cubic WRh3 [Pm-3m], (111) surface plane, t_film = 11.0 Å by vdW-DF3-opt2 (remark: doubtful: it includes the strain energy of another functional's geometry) => surface energy 2.58 J/m²